Simulation summary

Within PBEsol, the band of the torsion of CH3 bonded to Si (the lower in wavenumber of 2 such; one mode per cell) at the reacting site after the step SiMe3Cl → SiMe3* + Cl* on adsorbate-free α-Al₂O₃(0001) (1.4 nm² per periodic cell) (remark: not checked against measurements; other bonds also changed, which the equation doesn't show; the product may have lower forms) is found to have an infrared band strength per cell for out-of-plane polarisation of 2.0 km/mol.

A titanium-for-hafnium substitution in polar orthorhombic hafnium dioxide [Pca2₁] (charge +1, spin 1/2, about C1 symmetry, nucleus: O with 3 Hf at 2.02 to 2.19 Å, 5.06 Å from the atom with the most spin) was studied in DD-PBE0 on HSE06 geometries (remark: a lower, rearranged state exists; the electron may be partly the host's own), where its Fermi contact hyperfine coupling a_iso of ¹⁷O equals -2.47 MHz, its anisotropic part b of the ¹⁷O hyperfine interaction (A∥ = a_iso + 2b) equals -2.89 MHz, its C_Q(¹⁷O) equals 1.82 MHz and its site spin magnetisation (Voronoi-cell integration) equals 0.016 electrons.

The ligand transfer O* + CH3COCl → O-CO(CH3)* + Cl*, which hands Cl to a top Si atom (originally bonded to 4 O) on a-SiO₂ with 1.4 free OH/nm² (1.45 nm² slab cell) was studied in ωB97M-V//r²SCAN+rVV10 (remark: not checked against measurements; a higher saddle may lie on the way; a lower path may exist; one patch of a glass that a learned potential made; the barrier may be largely the molecule's release from another site; the site is in a strained three-membered ring; the surface is metastable, as it has a lower form), where its E(TS) − E(adsorbed state) equals 1.89 eV, its relative energy of the transition state, with the separated reactants as zero equals 0.92 eV and its activation energy of the reverse reaction equals 2.52 eV.

Within HSE06, a complex of a lanthanum-for-zirconium substitution and a fluorine-for-oxygen substitution in HZO [Pc] (polar orthorhombic phase, Hf and Zr in alternate (001) planes, charge -1, spin 1/2, on the O site with 1 Hf and 2 Zr at a mean 2.11 Å, about C1 symmetry, nucleus: Hf with 7 O at 2.04 to 2.25 Å, 3.48 Å from the atom with the most spin) (remark: this charge is never the stable one) is found to have a site spin magnetisation (Voronoi-cell integration) of 0.008 electrons and a d-orbital spin population in the atom's PAW sphere of 0.007 electrons.

An ordered monolayer of the alcohol C12H26O (R-OH → RO* + H*, R = dodecyl, H* on a surface anion) on bare monoclinic ZrO2(001) was studied in rev-vdW-DF2 (remark: not checked against measurements; the surface may rebuild to a lower form; a small difference, which magnifies errors; at one density or more, includes a rearrangement of the surface), where its ΔE_rxn per additional molecule for a coverage change from 2.48 to 3.73 nm⁻² (exothermic if negative) equals -2.9 eV.

Within HSE06, a rhodium-for-gallium substitution in beta-gallia (charge +1, spin 1/2, on the Ga site with 6 O at a mean 2.00 Å, about Cs symmetry, nucleus: Ga with 4 O at 1.82 to 1.90 Å, 3.34 Å from the atom with the most spin) (remark: the isotropic part lacks core polarization) is found to have a ⁶⁹Ga principal hyperfine coupling constant (smallest in magnitude) of 13.2 MHz, a ⁶⁹Ga A-tensor eigenvalue of intermediate magnitude of 13.5 MHz and a principal value of A(⁶⁹Ga) with the greatest magnitude of 21.6 MHz.